First-principles data

3C-SiC crystal (F-43m) with 1.5×10²¹ manganese atoms per cubic centimeter incorporated on 3.12% of its carbon sites, neutral dopants in periodic images, cell of undoped host at r2SCAN, C_s, no SOC
functional: LAK on r2SCAN geometries
remark: not checked against measurements; another form is close in energy, and other methods may prefer it; the valence band edge is ill-defined
theoretical centroid of the third-lowest majority-spin gap impurity band relative to E_VBM: 0.990 eV
theoretical bottom of the third-lowest majority-spin impurity band in the gap (above the valence band edge): 0.93 eV
theoretical top of the third-lowest majority-spin impurity band in the gap (above the valence band edge): 1.07 eV
filling fraction of the third-lowest majority-spin impurity band inside the gap: 100 %
share on Mn of the third-lowest majority-spin impurity band in the gap: 75 %
share on Mn's neighbors of the third-lowest majority-spin impurity band in the gap: 4 %